DFT results

Task: estimate the harmonic transition-state theory on optB88-vdW//rev-vdW-DF2 result for the reaction Ir(hfac)* + O* → Ir(CF3C(O)CC(CF3)O)* + OH* on Ir(211) (hfac: hexafluoroacetylacetonate) (remark: the same calculation in rev-vdW-DF2 missed its lab check on barriers).
Answer: log10 of the forward rate constant in s⁻¹ (200 °C, per site at unit coverages) 0.4, log10 of the forward rate constant in s⁻¹ (300 °C, per site at unit coverages) 2.7, log10 of the forward rate constant in s⁻¹ (400 °C, per site at unit coverages) 4.4 and log10 of the backward rate constant in s⁻¹ (300 °C, per site at unit coverages) 2.5